## Al6PAs5 (P-4m2), at 4 GPa
GFN1-xTB (tight binding) results
atomic volume: 21 Å3/atom

## trigonal TaNbSi2C4 (P3m1)
r²SCAN results
remark: without LO-TO splitting
highest phonon wavenumber at q = 0 (without LO–TO splitting): 733 1/cm

## Ti3S4Te2 (P-3m1)
r2SCAN+rVV10 results
remark: without LO-TO splitting
highest phonon wavenumber at q = 0 (without LO–TO splitting): 375 1/cm

## tetragonal Ag4OSe (P4mm)
r²SCAN results
harmonic average of the effective mass of holes over crystal directions: 0.513 mₑ